DFT results

| compound | space group | system | method | remark | result |
|---|---|---|---|---|---|
| gas-phase ion-pair formation e⁻ + GeMeF → GeMe⁺ + F⁻ + e⁻ | - | - | CCSD(T)//ωB97X-D3(BJ) | not checked against measurements | 0 K thermochemical threshold energy 9.13 eV |
| Cu(111) (clean surface) | - | Si atom (in C2H6ClSi; bonded to 2 C and Cl, and to 3 Cu of the surface) of reacted SiMe2Cl2 (split into C2H6ClSi (on Cu) and Cl (on Cu)), θ = 1.14 nm⁻² | RPBE ΔSCF on r2SCAN+rVV10 geometries | its lab check passed, but had no case like this; other products may be lower | Si 2p3/2 binding energy (referenced to the Fermi level, calibrated to one measured line) 100.37 eV |
| first intermediate in the aqueous cleavage of the Si-N bond of Si(NH2)3-NHBH2 (a cluster model of SiBN) by water | - | 3 further explicit waters, in pure water, associative path; at this point: adduct | ωB97M-V/SMD//B3LYP-D4 | - | Wiberg bond index of the Si–N bond to the leaving group 0.59; central Si atomic charge (IAO) 1.74 e; IAO partial charge of the leaving nitrogen atom -0.92 e; bond order (Wiberg) of the new Si–O linkage 0.68 |
| hexagonal Ti | P63/mmc, #194 | migration of the O interstitial | r2SCAN+rVV10 on rescaled r2SCAN geometries | the same calculation in r2SCAN missed its lab check on diffusivities | migration barrier for 3D diffusion without ZPE correction 2.30 eV; activation energy for three-dimensional migration including r2SCAN zero-point energy 2.28 eV |
| 4H-SiC | P63mc | In on C's site, 4H polytype, hexagonal (h) C site, charge -1, no free-carrier scattering, 1e20 defects/cm³ | r2SCAN + T-matrix and Boltzmann transport | this method missed its lab check on dopants that give free carriers; the defect's scattering is probably a little low | ⟨τ_ph-def⁻¹⟩ at 2 THz (IFC perturbation only) 0.22 ns⁻¹; ⟨τ_ph-def⁻¹⟩ at 3 THz (IFC perturbation only) 1.1 ns⁻¹; ⟨τ_ph-def⁻¹⟩ at 4 THz (IFC perturbation only) 4.0 ns⁻¹; ⟨τ_ph-def⁻¹⟩ at 6 THz (IFC perturbation only) 46 ns⁻¹; ⟨τ_ph-def⁻¹⟩ at 8 THz (IFC perturbation only) 210 ns⁻¹; ⟨τ_ph-def⁻¹⟩ at 12 THz (IFC perturbation only) 130 ns⁻¹ |
| (2×2)-O/Ru(0001) (0.25 ML, hcp hollow) | - | Zr atom (bonded to 4 Cl, and to O and Ru of the surface) of intact adsorbed ZrCl4, θ = 0.99 nm⁻² | r2SCAN ΔSCF on r2SCAN+rVV10 geometries | not checked against measurements; less sure for a transition metal in a compound | ΔBE(Zr 3d5/2) vs. Zr bonded to 4 Cl in gas-phase ZrCl4, after adding the work function Φ of the adsorbate-free surface -3.20 eV; Zr 3d5/2 BE shift due to initial-state effects, relative to Zr with bonds to 4 Cl in ZrCl4 vapor, with the adsorbate-free surface's WF added -0.09 eV; core-hole screening part of ΔE_B(Zr 3d5/2) relative to Zr coordinated by 4 Cl in ZrCl4(g), with the adsorbate-free work function Φ added -3.11 eV |
| layered hexagonal (held flat) GaN with Zn on 25% of the cation sites and Ti on 25% of the cation sites | - | stress-free, one quasi-random Ga24Zn12Ti12N48 cell | HSE06 on r2SCAN+rVV10 geometries | not checked against measurements | highest occupied level relative to that of the wurtzite phase, aligned at the anions 0.28 eV; conduction-band offset relative to the wurtzite phase, aligned at the anions -0.13 eV |
| gaseous SnMe3(OSiMe3) | - | - | PBE0-D3(BJ) | - | magnitude of the dipole moment 2.00 D; energy of the highest-lying occupied molecular orbital -7.35 eV; calculated HOMO/LUMO gap, ΔE_H-L 6.87 eV; zero-point correction 585.3 kJ/mol; standard absolute molar entropy, 298 K 562 J/(mol K); wavenumber of the strongest IR-active mode in the harmonic approximation 984 cm-1 |
| an extra Ru atom in hydrogenated amorphous carbon (a-C:H) with 36% H | - | charge 0, mean over cells | PBEsol on r2SCAN geometries | not checked against measurements; the glass is a bond-switching model; a saddle is unconfirmed | migration barrier over 10 Å from the lowest-energy site 3.62 eV |
| tetragonal Zr2Si | I4/mcm, #140 | no deviation from stoichiometry | PBEsol + transition-state theory with r2SCAN vibrations | the same calculation in r2SCAN missed its lab check on diffusion in compounds; a lower path may exist | E_a of Zr net-transport diffusivity (not tracer) at 300 °C, ∥ c 5.52 eV; log10 of the mass-transport (non-tracer) diffusion coefficient of Zr along the c axis in cm²/s at 100 °C -74.8; log10 of the mass-transport (non-tracer) diffusion coefficient of Zr along the c axis in cm²/s at 300 °C -48.8; log10 of the mass-transport (non-tracer) diffusion coefficient of Zr along the c axis in cm²/s at 400 °C -41.6 |
| gaseous IrCl2⁺ | - | quintet, cation of: iridium dichloride | r2SCAN-D4//ωB97X-D3(BJ) | the singlet is spin-contaminated, so the true gap may differ much | electronic energy of the singlet state with respect to the quintet state 0.43 eV |
| isolated Ti atom on suspended single-layer h-BN containing a V_B, strained 6% biaxially in tension | - | - | RPBE on r2SCAN+rVV10 geometries | the same calculation in r2SCAN+rVV10 missed its lab check | binding energy at the most stable site, relative to the free atom (positive = bound) 11.49 eV; E_TS − E_free atom for penetration through the sheet -11.16 eV |